Calculations on Li3Pb in Fm-3m, cubic with MACE-MPA-0 (machine-learned potential) yield a bulk modulus of 22 GPa.
With GFN1-xTB (tight binding), we obtain for Ge3C in P-4m2, tetragonal a bulk modulus of 96 GPa.
Measurements on Te (P3121) find a bulk modulus of 23 GPa (298 K, isothermal). With PBE+SOC, we obtain for trigonal tellurium a bulk modulus of 20 GPa.
With r²SCAN, we obtain for cubic perovskite YRh3B a bulk modulus of 198 GPa.